Computed values

Task: estimate the GGA-PBEsol result for Al2Ru (space group P4/mmm, #123).
Answer: bulk modulus B_0 142 GPa

Q: What does rVV10 give for SbNbS4 (space group P-6m2)?
A: The bulk modulus B_0 is 44 GPa.

Task: estimate the rigid-ion Morse (force field) result for TiBa2O4 (space group I4/mmm, #139).
Answer: bulk modulus B_0 102 GPa

Q: What does MACE-MPA-0+D3(BJ) (machine-learned potential) give for Zr3Hf3Ge2O16 (space group C2, #5)?
A: The bulk modulus B_0 is 213 GPa.